Simulation summary

| Formula | Symmetry | Functional | Result | measured |
|---|---|---|---|---|
| Ag₂GeF₈ | #12 | r2SCAN+rVV10 | average Bader charge of Ag 1.33 e; average Bader charge of Ge 2.81 e; average Bader charge of F -0.68 e | - |
| NiMn3Cm4O12 | P-1 | r2SCAN+U | average Bader charge of Ni 1.33 e; average Bader charge of Mn 1.86 e; mean net atomic charge of curium from Bader analysis 2.13 e; average Bader charge of O -1.28 e | - |
| C₁₄H₁₂InN₅O₈ | #41 | r2SCAN+rVV10 | intralayer electron effective mass 23 m_0; me* (DOS) 15 m_0; CB effective density of states at room temperature 1.5e+21 cm⁻³; CB1–CB2 separation 0.00 eV; hole mass 7.6 m_0; in-plane hole effective mass 5.7 m_0 | - |
| La8SiAs3Te4 | R-3m | r2SCAN+rVV10 | Fermi-level DOS projected onto Te 5p orbitals (per eV per Te atom) 0.071 | - |
| PuNp₂Rb₂Se₆ | #12 | r2SCAN+rVV10 | Pu 5f electron count per atom (filled states) 5.2; barycentre of the filled part of the Pu 5f band referenced to the Fermi energy -1.29 eV; Se 4p electron count per atom (filled states) 4.6; barycentre of the filled part of the Se 4p band referenced to the Fermi energy -2.49 eV | - |
| Cd₂AgTlCl₈ | #10 | r2SCAN+rVV10 | average electron effective mass 0.66 m_0 | - |
| Sr2PdHfO6 | Fm-3m | r²SCAN | minimum Pd–O interatomic distance 1.97 Å; minimum Hf–O interatomic distance 2.04 Å; minimum Sr–O interatomic distance 2.84 Å | - |
| magnesium selenide | #136 | r2SCAN+rVV10 | zz component of the Mg electric-field-gradient tensor in its principal axis system 0.54 ×10²¹ V/m²; electric field gradient asymmetry η at the magnesium nucleus 0.26; Mg NQCC (absolute value) 2.60 MHz; maximum magnesium nuclear quadrupole resonance (NQR) frequency 0.769 MHz; zz component of the Se electric-field-gradient tensor in its principal axis system -2.38 ×10²¹ V/m²; electric field gradient asymmetry η at the selenium nucleus 0.12 | - |
| SnScF₅ | #15 | r²SCAN | computed bandgap 4.02 eV | - |
| Ca6ZnIn5 | Cmmm | r²SCAN | ε″ (interband, 3 eV) 8.0; ε″ (interband, 5 eV) 5.0 | - |
| Co₂Fe₂YB | #35 | r²SCAN | largest local spin moment inside an integration sphere 2.89 μB | Co2Fe2YB (P6/mmm): ordered moment = 1.3 μB (for Fe, 300 K, 6i site, neutron diffraction) |
| CuCoLa₂ | #11 | r²SCAN | relative change in magnetic moment per unit volumetric strain, (dM/M)/(dV/V) 2.86; bulk modulus under hydrostatic loading 42.0 GPa | - |
| ScYCsI₆ | #5 | HSE | largest sphere-integrated Sc moment magnitude 0.59 μB | - |
| C₇H₆N₄Zn | #15 | r2SCAN+rVV10 shifted to the HSE06 gap | direct optical absorption onset E_onset at 1 μm⁻¹ 5.43 eV; computed absorption onset relative to the band gap 0.24 eV; direct optical absorption onset E_onset at 10 μm⁻¹ 5.70 eV; direct absorption coefficient at 589 nm 0.00 per μm; limiting efficiency of a 0.5-micrometre-thick solar cell based on the direct absorption spectrum 0.0 % | - |
| Ga₂Au₅Ge₂ | #12 | r²SCAN | Fermi-level DOS projected onto Au 5d orbitals (per eV per Au atom) 0.11; Fermi-level DOS projected onto Ga 4s orbitals (per eV per Ga atom) 0.13; Fermi-level DOS projected onto Ga 4p orbitals (per eV per Ga atom) 0.38; Fermi-level DOS projected onto Ge 4s orbitals (per eV per Ge atom) 0.10; Fermi-level DOS projected onto Ge 4p orbitals (per eV per Ge atom) 0.49 | - |
| IrLaBr | #164 | r2SCAN+rVV10 | mean Bader atomic volume of lanthanum 21.9 Å3; mean Bader atomic volume of iridium 23.8 Å3; mean Bader atomic volume of bromine 40.4 Å3 | - |
| ReTiSi | #189 | r²SCAN | zz component of the Ti electric-field-gradient tensor in its principal axis system 3.16 ×10²¹ V/m²; electric field gradient asymmetry η at the titanium nucleus 0.66; Ti NQCC (absolute value) 18.8 MHz; maximum titanium nuclear quadrupole resonance (NQR) frequency 3.85 MHz; zz component of the Re electric-field-gradient tensor in its principal axis system 13.0 ×10²¹ V/m²; electric field gradient asymmetry η at the rhenium nucleus 0.23 | - |
| RuTiGe | #189 | r²SCAN | minimum Ru–Ge interatomic distance 2.44 Å; minimum Ti–Ge interatomic distance 2.67 Å | - |
| α-Na3PO4 | P-421c | r2SCAN+SOC | energy separation of the spin-split valence bands 0.00 meV; conduction band spin-splitting energy 0.00 meV | - |
| MgCo5(P2O7)4 | P-1 | r2SCAN+U | me* (DOS) 15 m_0; CB effective density of states at room temperature 1.4e+21 cm⁻³; energy offset of the next same-spin conduction band 0.35 eV; valence band DOS mass 12 m_0; effective density of states at the valence band edge at room temperature 1.1e+21 cm⁻³; ΔE to next VB (same spin) 0.41 eV | - |
| Au₆Pd₂V | #12 | r²SCAN | net spin moment 0.00 μ_B/atom | - |
| TiPuRbBr₆ | #15 | r2SCAN+U | ΔEf -1.82 eV/atom | - |
| In₂K₂As₃ | #14 | r2SCAN+rVV10 | E_hull 0.0 meV atom⁻¹; E_coh 2.90 eV/atom; crystal density 4.37 g/cc | - |
| AuBiF₆ | #92 | r²SCAN | ΔEf -1.90 eV/atom | - |